crystal & space group & system & theory & remark & ²⁷Al isotropic hyperfine coupling constant [MHz] & ²⁷Al anisotropic hyperfine constant b (A∥ = a + 2b) [MHz] \\
\hline
α-aluminum oxide & - & Hf-Mg pair (Hf$_{\mathrm{Al}}$–Mg$_{\mathrm{Al}}$), charge +1, spin 1/2, about C1 symmetry, nucleus: Al with 6 O at 1.81 to 2.00 Å, 1.84 Å from the atom with the most spin & r²SCAN on HSE06 geometries & the isotropic part lacks core polarization & -22.7 & 0.61 \\
wurtzite AlN & P63mc & Hf on Al's site, charge -1, spin 1, about Cs symmetry, nucleus: Al with 4 N at 1.87 to 1.91 Å, 5.35 Å from the atom with the most spin, mean of 2 alike & PBEsol on HSE06 geometries & the ground state is unsure; the isotropic part lacks core polarization & 14.5 & 0.50 \\